hexagonal TiClI$_3$ (space group P6$_3$mc, #186), at 3 GPa by rVV10 -> average volume per atom 34 A^3/atom
cubic Rh$_4$NbSc (space group F-43m, #216) by PET-OMat-S (machine-learned potential) -> polycrystalline longitudinal sound velocity 5.835 km s⁻¹, aggregate shear-wave velocity V$_S$ 3.088 km s⁻¹, Debye characteristic temperature from elastic data 406.8 K
cubic ordered Mg$_{0.25}$Zn$_{0.75}$Se (space group P-43m, #215) by LDA -> harmonic mean of the directional hole effective masses 0.256 m₀
tetragonal Ru$_4$NbHfTi$_2$ (space group P4/mmm, #123) by GGA-PBEsol -> compression modulus 232 GPa
ordered Mg₀.₈Zn₀.₂S₀.₂Se₀.₂Te₀.₆ (space group No. 8) by GGA-PBEsol -> ΔE$_f$ -0.9 eV per atom
tetragonal AlHfC$_2$ (space group P4/mmm, #123) by r²SCAN -> compression modulus 213 GPa
monoclinic Zn$_2$HgCdS$_4$ (space group Cm, #8), +1.5% uniaxial strain along [010] by GW (G0W0 from HSE06) -> theoretical minimum direct energy gap 2.377 eV
rhombohedral ordered Mg$_{0.2}$Cd$_{0.8}$Se (space group R3m, #160), +1.2% biaxial strain in the (0001) plane by PET-OMAD-S (machine-learned potential) -> frequency of the lowest Γ-point optical mode (negative values denote imaginary frequencies) 23.61 cm^-1